At the HSE06 level, Si-site vanadium next to Si-site Ga in 4H-SiC (4H polytype, charge -1, spin 1/2, on the hexagonal site of Si and the quasi-cubic site of Si, about Cs symmetry, nucleus: V with 4 C at 1.92 to 1.98 Å, part of the defect and with the most spin) (remark: transition-metal guests' couplings missed their lab check; the orbital term is left out, and may be large) shows an isotropic ⁵¹V hyperfine coupling a of -64.4 MHz and an axial ⁵¹V hyperfine coupling b (A∥ = a + 2b) of -93.8 MHz.
According to r2SCAN on HSE06 geometries, Hf-site vanadium in baddeleyite-type HfO2 (charge 0, spin 1/2, about C1 symmetry, nucleus: V with 7 O at 1.84 to 2.34 Å, part of the defect and with the most spin) (remark: transition-metal guests' couplings missed their lab check; the orbital term is left out, and may be large) has an isotropic ⁵¹V hyperfine coupling a of -104 MHz and an axial ⁵¹V hyperfine coupling b (A∥ = a + 2b) of 88.5 MHz.